Simulation summary

Formula	Space group	Theory	Bulk modulus B [GPa]
Cu2GaS2Te	No. 9	r²SCAN	73
Br2GeY2	No. 166	r2SCAN+rVV10	30
Rh2ZnSn intermetallic	No. 225	r²SCAN	192
Mg3Pd5 intermetallic	No. 65	r²SCAN	123
Nb6C5	P3112	r²SCAN	249
Cr2NiRh5 intermetallic	No. 139	r²SCAN	211
calcium nickel germanide (CaNi3Ge2)	No. 194	r²SCAN	105
CuGa2Ir2MgTi2	No. 115	r²SCAN	175